According to r²SCAN's bands and phonons, by Fröhlich's formula, antiperovskite lithium oxybromide (Pm-3m) has a Fröhlich coupling constant α of the more strongly coupled carrier (r2SCAN phonons) of 3.8.